Simulation summary

Formula, Symmetry, Case, Functional, Remark, Result
Cd4SSe2Te, P-4m2, +1% uniaxial strain along [001], DFT-PBEsol, -, electron band mass 0.05 m_0
rhombohedral FeAl (iron monoaluminide), R-3m, -, DFT-PBEsol, not the ground state, magnetic moment 0.98 μ_B/atom
orthorhombic SeO2Cl2, Fdd2, at 8 GPa, rev-vdW-DF2, -, electron band mass 0.51 m_0
NbRu3O8, C2/m, at 20 GPa, PET-MAD-S 1.6 (machine-learned potential), -, V/N 9.9 A^3/atom
Na2Hg2CaBi2, R-3m, -1% biaxial strain in the (0001) plane, MACE-MPA-0 (machine-learned potential), -, ΔE vs. the undeformed cell 0.600 meV/atom; avg. in-plane stress (+ = tension) -0.308 GPa
orthorhombic hafnium cobalt nickel silicide Hf4CoNi3Si4, Pmm2, -, HISS, -, density of states N(E) averaged over approximately E_F ± 0.4 eV 0.206 states/eV per atom
tetragonal intermetallic Fe3CoPd2Ni6, P4mm, -, DFT-r2SCAN, -, density of states N(E) averaged over approximately E_F ± 0.4 eV 0.616 states/eV per atom; electron spin polarization in an energy window around E_F -48.40 %; maximum local spin moment 3.296 Bohr magnetons
AuAlS2, P42/m, -, DFT (LDA), doubtful: it relaxed to a cell whose proportions differ from the given one's by over 8%, directionally averaged hole effective mass (harmonic mean) 0.600 m_0; arithmetic mean of the Voigt and Reuss shear moduli 11.05 GPa; Hill-averaged Young's modulus 29.18 GPa; C11 33.70 GPa; C12 22.65 GPa